## HI* → H* + I* on Si-terminated CoSi2(111) with 7.2 I/nm² preadsorbed, A = 1.12 nm²
harmonic transition-state theory on r2SCAN+rVV10//rev-vdW-DF2 results
remark: the same calculation in rev-vdW-DF2 missed its lab check on clean surfaces' barriers
log10 of the forward rate constant in s⁻¹ (200 °C): 12.7
log10 of the forward rate constant in s⁻¹ (300 °C): 12.7
log10 of the forward rate constant in s⁻¹ (400 °C): 12.8
log10 of the backward rate constant in s⁻¹ (300 °C, per site at unit coverages): 9.8
log10 of the reaction probability per collision from the gas (300 °C, if the layer doesn't block it): 0.0

## the reaction Rh(acac)3* → Rh(CH3C(O)CHC(CH2)O)(acac)2* + H* on Rh(211) precovered with 4.5 Si per nm², 1.78 nm² cell, acac: acetylacetonate
harmonic transition-state theory on optB88-vdW//rev-vdW-DF2 results
remark: the same calculation in rev-vdW-DF2 missed its lab check on clean surfaces' barriers; may be too fast, as any rise to the separated fragments isn't counted
log10 of the forward rate constant in s⁻¹ (200 °C): 7.4
log10 of the forward rate constant in s⁻¹ (300 °C): 8.3
log10 of the forward rate constant in s⁻¹ (400 °C): 9.0
log10 of the reaction probability per collision from the gas (300 °C): 0.0

## the reaction Mo((CH3)3CN)2Cl2* → Mo(CH3C(CH2)(CH3)N)((CH3)3CN)Cl2* + H* on Mo(110) precovered with 2.3 (CH3)3CN per nm², 1.75 nm² cell
harmonic transition-state theory on RPBE//rev-vdW-DF2 results
remark: it may split as it lands; may be too fast, as any rise to the separated fragments isn't counted; the reactant is unbound in this method, so this means little
log10 of the forward rate constant in s⁻¹ (200 °C): 5.5
log10 of the forward rate constant in s⁻¹ (300 °C): 6.8
log10 of the forward rate constant in s⁻¹ (400 °C): 7.8

## Al(CH3O)–H bond-breaking step AlH(CH3O)* → Al(CH3O)* + H* on Al-terminated D023-ZrAl3(110)
harmonic transition-state theory on r2SCAN+rVV10//rev-vdW-DF2 results
remark: the same calculation in rev-vdW-DF2 missed its lab check on barriers
log10 of the forward rate constant in s⁻¹ (200 °C): 5.7
log10 of the forward rate constant in s⁻¹ (300 °C): 7.0
log10 of the forward rate constant in s⁻¹ (400 °C): 7.8
log10 of the backward rate constant in s⁻¹ (300 °C, per site at unit coverages): 10.6